Calculated properties

diamond cubic elemental silicon (No. 227), complex formed by a C interstitial defect and Au on a lattice site (C_{i}–Au_{Si}), charge 0, spin 3/2, about Cs symmetry, nucleus: Si with 3 Si at 2.34 to 2.35 Å and 1 Au at 2.49 Å, 5.06 Å from the atom with the most spin, mean of 2 alike
functional: r2SCAN on HSE06 geometries
remark: a state with opposed spins is lower; the ground state is unsure
net spin on the atom (in its Voronoi cell): 0.254 electrons

monoclinic HfO2 (P21/c), interstitial Hf, charge +3, spin 1/2, about C1 symmetry, nucleus: Hf with 7 O at 2.00 to 2.24 Å, 2.92 Å from the atom with the most spin
functional: HSE
net spin on the atom (in its Voronoi cell): 0.030 electrons
net d spin on the atom (in its PAW sphere): 0.026 electrons

4H-carborundum, substitutional Al impurity at the Si site (Al_{Si}), 4H polytype, charge 0, spin 1/2, on the hexagonal site of Si, about C1 symmetry, nucleus: C with 4 Si at 1.89 to 1.90 Å, 6.07 Å from the atom with the most spin
functional: PBEsol on HSE06 geometries
remark: the cell is far too small for this state; sensitive to the k-mesh
net spin on the atom (in its Voronoi cell): 0.034 electrons

low quartz (silicon(IV) oxide), complex formed by an O-site vacancy and a substitutional Al impurity at the Si site (V_{O}–Al_{Si}), charge 0, spin 1/2, about C1 symmetry, nucleus: Si with 3 O at 1.60 to 1.61 Å, with the most spin
functional: DD-PBE0 on HSE06 geometries
remark: this charge is never the stable one
net spin on the atom (in its Voronoi cell): 0.570 electrons